First-principles data

BH3 adsorbed on bare NiAl(110), coverage 1.08 per nm², intact / r2SCAN+rVV10 / shortest bond from adsorbate B to surface Al: 2.21 Å / shortest bond from adsorbate B to surface Ni: 2.13 Å / shortest bond from adsorbate H to surface Ni: 1.65 Å / largest change in B-H bond length on adsorption: 0.120 Å
atomic B surface species on the Al-terminated (110) face of Al<sub>3</sub>Ta / rev-vdW-DF2 / shortest bond from adsorbate B to surface Al: 2.15 Å / shortest bond from adsorbate B to surface Ta: 2.17 Å
BO adsorbed at the Al-terminated γ-TiAl(110) surface / rev-vdW-DF2 / shortest bond from adsorbate B to surface Al: 2.20 Å / shortest bond from adsorbate B to surface Ti: 2.20 Å / shortest bond from adsorbate O to surface Al: 1.90 Å / B-O bond length within the adsorbate: 1.32 Å
BC adsorbed on the Al/Sc-terminated Al<sub>3</sub>Sc(111) surface / rev-vdW-DF2 / shortest bond from adsorbate B to surface Al: 2.03 Å / shortest bond from adsorbate B to surface Sc: 2.79 Å / shortest bond from adsorbate C to surface Al: 1.96 Å / shortest bond from adsorbate C to surface Sc: 2.19 Å / B-C bond length within the adsorbate: 1.44 Å